Simulation summary

At the r²SCAN+U level, FeAlTiO5 (space group Cmc21) shows a formation energy of -2.79 eV/atom.

At the r²SCAN level, Fe2Co3Si (space group Cmmm) shows a largest atomic moment of 3.11 μB, a magnetisation of 1.86 T, a size of the spin polarisation at Fermi level of 2 % and a lead of parallel spins over the best other order of 165 meV per magnetic atom.

At the r²SCAN level, the (332) facet of Ti₂Ge (space group I4/mcm, tetragonal) shows a surface energy of 2.08 J/m2.

According to r²SCAN, ordered MgGe₀.₅Si₀.₅N₂ (space group Pc, monoclinic) has a formation energy of -1.05 eV/atom.

At the r²SCAN+rVV10 level, the (131) facet of FePt₅ (space group Cmmm, orthorhombic) shows a surface energy of 2.15 J/m2.

At the r²SCAN level, ZrMoN₂ (space group P4/mmm, tetragonal) shows a bulk modulus of 258 GPa.

At the r²SCAN level, Pd₅Se₈ (space group F4̄3m, cubic) shows a formation energy of -0.30 eV/atom.

At the r²SCAN level, the (110) facet of MgPt₇ (space group Fm3̄m, cubic) shows a work function of 5.03 eV.